r2SCAN gives a (100) slab of FeNiSi (iron nickel silicide) (Pnma) a WF of 4.16 eV. r2SCAN predicts that a (010) slab of Li5NbP3 (lithium niobium phosphide) (Imm2) has a WF of 3.00 eV. r2SCAN predicts that a (01-15) slab of Nb2VMn3 intermetallic (R-3m) has a WF of 4.04 eV. r2SCAN gives the (100) surface of CaMgCu4 (F-43m) a WF of 3.67 eV. r2SCAN gives a (101) slab of Fe4Co4C (iron cobalt carbide) (I4/mmm) a WF of 4.64 eV. r2SCAN+rVV10 predicts that a (312) slab of InSn3Sb (indium tin antimonide) (C2/m) has a WF of 4.40 eV. PBEsol predicts that a (001) slab of MnTh2N3 (manganese thorium nitride) (Immm) has a WF of 2.03 eV. r2SCAN predicts that the (10-10) surface of V9GaSn2 (P-3c1) has a WF of 4.15 eV.